Computed values

tetragonal CrBr$_{2}$ in P4$_{2}$/mnm / r2SCAN+rVV10 / V/N: 27.0 Å³ per atom
hexagonal PtLi in P$\bar{6}$m2 / phonons alone in r2SCAN, at 300 K / electron mean free path λ (300 K): 25.8 nm
TiPt8 in I4/mmm / DFT-r2SCAN / crystallographic density D$_{x}$: 19.59 g/cc / E$_{hull}$ (compound itself excluded from the hull): -38 meV per atom / cohesion energy: 6.06 eV atom⁻¹ / DOS(E$_{F}$): 0.97 per eV per atom
cubic Rh$_{2}$MgGe in Fm$\bar{3}$m / DFT-r2SCAN / E$_{hull}$ (compound itself excluded from the hull): -5 meV per atom / DOS(E$_{F}$): 0.27 per eV per atom
orthorhombic TiKO$_{2}$F in Pmma / r2SCAN+rVV10 / magnetization M: 0.00 μ_B/atom
ScAg2In in Fm-3m / r2SCAN+rVV10 / crystallographic density D$_{x}$: 8.27 g/cc / E$_{hull}$ (compound itself excluded from the hull): -36 meV per atom / cohesion energy: 3.65 eV atom⁻¹ / DOS(E$_{F}$): 0.37 per eV per atom
trigonal Pd$_{2}$TlSe$_{3}$ in P$\bar{3}$m1, element: Pd / DFT-r2SCAN / average Pd 3d5/2 screening shift: 0.85 eV
Hf6Zr2N in P-3m1 / PBEsol, fully quasi-harmonic / average linear CTE at 300 K from full quasi-harmonic PBEsol calculations: 6.5 ×10⁻⁶ K⁻¹
monoclinic ZnCdCaP2 in P2_1/m / DFT-r2SCAN / ΔH$_{f}$: -0.77 eV atom⁻¹
orthorhombic TaLuLi$_{4}$O$_{6}$ in Imm2 / DFT-HSE06 / ΔH$_{f}$: -2.70 eV atom⁻¹
LaCo4B4 in P42/n / a learned potential, quasi-harmonic to first order, on a structure that the potential relaxed and DFT didn't / orientationally averaged coefficient of linear thermal expansion α at 300 K from a machine-learned interatomic potential: 7.3 ×10⁻⁶ K⁻¹ / mean linear thermal expansion coefficient from 300 to 1000 K predicted by a machine-learning potential: 8.7 ×10⁻⁶ K⁻¹ / mean Grüneisen constant at 300 K using a machine-learned force field: 1.43 / thermal pressure coefficient αK_T at 300 K (MLIP): 4.26 MPa/K / MLIP-predicted coefficient of thermal expansion α$_{a}$ at 300 K: 8.0 ×10⁻⁶ K⁻¹ / MLIP-predicted axial thermal expansion coefficient α$_{b}$ at 300 K: 8.0 ×10⁻⁶ K⁻¹
Li3AgAl4Te8 in P-4 / DFT-r2SCAN / V/N: 30.3 Å³ per atom